First-principles data

Formula  Symmetry  System  Functional  Remark  Result
MgCdZn3Te5  -  (010) film, about 9 Å thick (on the ordered crystal's own axes), with Se for the outermost Te  DFT-PBEsol  -  conduction band minimum below the vacuum level 3.90 eV
GaZnTi2  #123  neutral Ga-on-Ti antisite defect, cell size N_atoms = 32  DFT-r2SCAN  -  avg. 1NN radial relaxation around the defect (+ outward, − inward) -0.022 angstrom; maximum host-atom displacement 0.107 angstrom
ZnCuNiTa  #216  -  DFT-PBEsol  -  DOS within ~0.4 eV of EF 0.452 states/eV per atom
Cu4Ni3Co(11-20) surface  #160  4.9 Å thick  MACE-MPA-0 (machine-learned potential)  -  surface energy σ 1.97 J/m2
Sn3GeSi12  Cm  -  MS-B86bl  -  DOS within ~0.4 eV of EF 0.101 states/eV per atom
BiPt2Y2  #127  -  AM05  doubtful: it includes the strain energy of another functional's geometry  ΔEf -1.06 eV/atom
KRbBrI  #123  I-site Te, sublattice concentration 1/8  DFT (LDA)  -  net spin magnetisation per cell 1 μ_B; maximum atom-resolved spin moment 0.784 μ_B
SnNi(10-11) surface  #191  11.4 Å thick  DFT-r2SCAN  -  mean nearest-neighbour distance 2.521 angstrom; distance between the top and bottom atomic planes of the slab 11.51 angstrom; shortest interatomic distance 2.464 angstrom
LaY2BiTe2  C2/m  -  DFT-r2SCAN  -  DOS within ~0.4 eV of EF 0.530 states/eV per atom; Hill shear modulus 29.61 GPa; aggregate Young's modulus Y (VRH) 76.26 GPa; mixing enthalpy with respect to Immm Y3BiTe2 and Immm La3BiTe2 10.55 meV per atom; polycrystalline Poisson's ratio ν (Hill average) 0.288; longitudinal acoustic velocity (polycrystalline average) 3.824 km s⁻¹
Cu5Ni2Co  #6  neutral Ni vacancy (next to 1 Co, 7 Cu and 4 Ni), 32-atom supercell, elemental reference states  DFT-r2SCAN  -  formation enthalpy 1.28 eV
ZrSc5P6  #12  -  DFT-PBEsol  -  ΔEf -1.56 eV/atom
Sc5SiS5  C2/m  Lu substituting for Sc (site 1 of 3), 1 in 20  r²SCAN+SOC  -  DOS within ~0.4 eV of EF 0.219 states/eV per atom
AuAg4In  P-1  -  DFT-r2SCAN  -  DOS within ~0.4 eV of EF 0.282 states/eV per atom
Ga2Ca3O6(101) surface  #139  3.7 Å thick  DFT-r2SCAN  -  conduction band minimum below the vacuum level 3.11 eV
YLF (YLiF4)  -  (101) surface plane, 9.3 Å thick  DFT-HSE06  doubtful: the cell's symmetry or starting geometry may have kept it from a lower structure  conduction band minimum below the vacuum level 1.13 eV
Pt5TlP  P4/mmm  neutral N interstitial, 28-atom cell  DFT-HSE06  -  DOS within ~0.4 eV of EF 0.231 states/eV per atom
Ga5In3P8  #42  Ga-site Ge (site 1 of 4), sublattice concentration 1/10  DFT-r2SCAN  -  energy of substitution 1.86 eV
Ga2In2S3Se  #8  two-dimensional crystal, number of layers: 1  DFT (LDA)  -  calculated band gap Eg 2.10 eV
Ru2SrBaTe2O12  #5  -  HISS  -  magnetic moment per atom 0.22 μB per atom
SiC  R3m  sheet, 1 layer  HISS  -  effective mass of electrons 0.36 m_e
Sc4InBiO  P21/m  -  DFT-r2SCAN  -  lattice parameter a 6.089 angstrom; lattice constant b 6.093 angstrom; c 8.360 angstrom
AuBe5-type Ni5U  -  Ni-site Cu (16-fold site), sublattice concentration 1/20  DFT-PBEsol  -  lattice parameter a 6.683 angstrom; mean dopant-site bond length (CN = 16) 2.807 angstrom; atomic volume change ΔΩ/Ω0 0.505 %
Bi2CuRb5  #166  -  DFT-PBEsol  -  ΔEf -0.27 eV/atom
zircon-type LuVO4  I41/amd  W substituting for Lu, 25% W  PBEsol+SOC  -  net spin magnetisation per cell 1 μ_B; maximum atom-resolved spin moment 1.325 μ_B; maximum absolute site-resolved orbital moment m_orb 0.107 μ_B
NiV4Ta  #65  -  DFT (LDA)  -  DOS within ~0.4 eV of EF 1.197 states/eV per atom
Ba2Sr2N2FBr  P2/m  -  WC  doubtful: it includes the strain energy of another functional's geometry  mixing enthalpy with respect to R-3m Ba4N2FBr and R-3m Sr4N2FBr 29.00 meV per atom
Zr3Sb4  #139  Sb-site Si (next to 4 Sb and 6 Zr), dopant: Si, 25%  DFT (LDA)  -  DOS within ~0.4 eV of EF 0.554 states/eV per atom
Ti2HfZr3GeSi2  #38  -  PET-MAD-S 1.6 (machine-learned potential)  -  Hill shear modulus 66.40 GPa; aggregate Young's modulus Y (VRH) 167.7 GPa; highest zone-center phonon frequency of the computed cell 323.8 1/cm; mixing enthalpy with respect to P-62m Zr3Ti3GeSi2 and P-62m Zr3Hf3GeSi2 3.206 meV per atom; polycrystalline Poisson's ratio ν (Hill average) 0.262; longitudinal acoustic velocity (polycrystalline average) 5.528 km s⁻¹
Sn2TiZrS8  #10  S-site P (next to 2 Sn and 1 Ti), sublattice concentration 1/16  r²SCAN+D3(BJ)  -  lattice parameter a 6.408 angstrom; lattice constant b 3.610 angstrom; c 11.45 angstrom; mean dopant-site bond length (CN = 3) 2.542 angstrom; atomic volume change ΔΩ/Ω0 -0.526 %
Sn3Pd4Sr2As  #115  neutral Sn vacancy (5-fold site), cell size N_atoms = 30  HSE12  -  DOS within ~0.4 eV of EF 0.318 states/eV per atom
Ca3Au8Sn3  P-1  neutral Sn-on-Ca antisite (next to 12 Au and 4 Sn), 28-atom cell  DFT-HSE06  -  DOS within ~0.4 eV of EF 0.324 states/eV per atom
GaCuSi2O6  #146  -  DFT-HSE06  doubtful  calculated largest energy gap near the Fermi level 2.435 eV